At the HISS level, the (11-20) surface of Mg2PbS3 [P-3m1] (5.7 Å film) shows a calculated band-gap energy of 1.1 eV. At the r2SCAN level, La₄NP₂Bi [Cmcm] shows an a-axis lattice constant of 4.299 Å, a cell parameter along the b axis of 14.68 Å and a c lattice constant of 14.79 Å. At the SCAN level, PbGe3O8 [P2] (remark: doubtful) shows a hole effective mass (harmonic mean over directions) of 2.391 m₀. At the AM05 level, a neutral In monovacancy in InCu₂Pd [P4/mmm] (32-atom cell) shows a mean density of states in a window of roughly ±0.4 eV centred on EF of 0.330 states/eV per atom. According to PBEsol, Y incorporated on the Sc sublattice in AlIrSc₂ [Fm-3m] (1 in 16) has an energy of substitution of 0.6 eV. At the r2SCAN level, a (11-20)-oriented film of BiHgAs (about 8 Å thick, with Cd for the outermost Hg) shows an E_vac − E_CBM of 3.7 eV. According to r2SCAN, Zr2TaGe2 [P4/mbm] has a formation energy from the elements of -0.8 eV atom⁻¹. According to r2SCAN, hexagonal WSi2 [P6222] has an a-axis lattice constant of 4.581 Å, a c lattice constant of 6.612 Å, a volumetric mass density of 9.949 g/cm3, a mean nearest-neighbour distance of 2.564 Å and a mean Si–neighbor distance (10 nearest neighbors) of 2.614 Å. As measured, it has a = 4.614, c = 6.414 Å (hexagonal) and a density of 10.12 g/cm³ (CrSi2 type (C40), X-ray density). According to sX-LDA, the (110) face of HfNH [F-43m] (7.0 Å film) has a calculated band-gap energy of 2.3 eV. At the PBEsol level, the (010) surface of FeCo2B [Pnma] (9.8 Å film) shows a mean nearest-neighbour distance of 2.010 Å, a height difference between the highest and lowest nuclei in the film of 8.798 Å and a shortest interatomic distance of 1.958 Å. According to r2SCAN+D3(BJ)+SOC, Ta incorporated on the Ti sublattice (11-fold site) in Ti₂As [P31m] (1 in 18) has a mean density of states in a window of roughly ±0.4 eV centred on EF of 0.834 states/eV per atom. At the SevenNet-l3i5 (machine-learned potential) level, Ti₂PbO₅ [Pmmn] shows a frequency of the lowest Γ-point optical mode (negative values denote imaginary frequencies) of 28.18 cm^-1. At the PBEsol level, Ru₃Nb₂Ti [P-3m1] shows a mean density of states in a window of roughly ±0.2 eV centred on EF of 1.303 states/eV per atom, an elastic modulus C11 of 320.1 GPa, an elastic modulus C12 of 225.3 GPa, an elastic modulus C13 of 197.0 GPa, an elastic modulus C33 of 349.5 GPa and an elastic modulus C44 of 25.97 GPa. At the HSE06 level, PdCo₆ [P-3m1] (remark: doubtful) shows a formation energy from the elements of -0.2 eV atom⁻¹. According to HSE12s, the (001) surface of ScCr2Te4 [C2/m] (12.2 Å film) has a mean density of states in a window of roughly ±0.2 eV centred on EF of 0.186 states/eV per atom, a degree of spin polarisation around EF of 95.73 % and a largest on-site spin moment of 3.814 μ_B. At the r2SCAN+rVV10 level, the (100) face of Ni₂ZrSi₂ [I4/mmm] (9.3 Å film) shows an electron work function of 4.7 eV. According to r2SCAN, the (101) face of TaHf₄N₄ [I4/m] (11.4 Å film) has a calculated band-gap energy of 0.0 eV. At the PBEsol+SOC level, MoBaO₃ [R-3m] shows a mean density of states in a window of roughly ±0.4 eV centred on EF of 0.408 states/eV per atom. At the HSE06 level, Ga incorporated on the In sublattice (12-fold site) in In₅IrCe [P4/mmm] (1 in 20) (remark: doubtful) shows a total spin moment per cell of 3.808 μ_B. According to mBEEF, the (100) face of GaZn₂La₃ [Cmmm] (5.2 Å film) has an electron work function of 2.7 eV. At the HSE06 level, the (010) face of TiGeN₂O [Cc] (12.0 Å film) shows a calculated lowest direct band-gap energy E_dir of 3.162 eV. According to HSE06, an atomically thin sheet of TlCaI₃ [P2₁/m] (2 layers) has a calculated band-gap energy of 4.0 eV. According to PBEsol, the (110) face of Ga₄Ag₂Sc₃ [C2/m] (11.8 Å film) has a mean density of states in a window of roughly ±0.2 eV centred on EF of 0.593 states/eV per atom. At the HSE06 level, the (110) face of Ga₄Co₅Mn [P4/mmm] (8.0 Å film) (remark: doubtful) shows an electron work function of 4.4 eV.